Simulation summary

At the DFT (PBEsol) level, C on the B site in Mo$_{5}$B$_{2}$P [#69] (1 in 8) shows a substitution energy of 1.66 eV. At the r2SCAN+SOC level, Sr$_{4}$IrAu [#123] (remark: doubtful: it includes the strain energy of another functional's geometry) shows an E$_{form}$ of -0.38 eV per atom. At the BEEF-vdW level, the (100) surface of NiAu2In [I4/mmm] (6.1 Å film) shows a density of states within about 0.2 eV of the Fermi energy of 0.599 states/eV per atom. According to DFT-LDA, Sc$_{6}$Zn$_{5}$Si [#65] has a density of states within about 0.4 eV of the Fermi energy of 0.748 states/eV per atom. At the HSE06 hybrid DFT level, the (010) surface of beta-AgGaO$_{2}$ (14.2 Å film) shows a calculated direct band gap of 1.933 eV. When bulk AgGaO2 (β, cristobalite structure, Pna21) is measured, the band gap is 2.18 eV. At the HISS level, the (010) surface of Lu$_{2}$Si$_{2}$O$_{7}$ [#14] (10.6 Å film) shows an ionization potential (IP) of 8.46 eV. According to r2SCAN meta-GGA, LiNi14Au5 [I4/m] has a density of states within about 0.4 eV of the Fermi energy of 1.068 states/eV per atom, a spin polarisation near the Fermi level of -70.67 % and a maximum local spin moment of 0.703 Bohr magnetons. At the DFT (PBEsol) level, the (110) surface of MgMnAu$_{2}$ [#225] (6.8 Å film) (remark: doubtful) shows a spin polarisation near the Fermi level of -29.02 %.